Simulation summary

TASK run on Mg1 Rb2 S1 Te2 Zn1 [No. 8] (remark: doubtful) finished: CBM effective mass = 0.44 m_0
DFT (PBEsol) run on Bi1 Cd2 O6 Y1 [No. 146] finished: CBM effective mass = 0.25 m_0
vdW-DF-cx run on P1 Pd1 Sc1 [No. 216] finished: CBM effective mass = 0.82 m_0
HSE06 hybrid DFT run on ZrRuTe [F-43m] finished: CBM effective mass = 0.66 m_0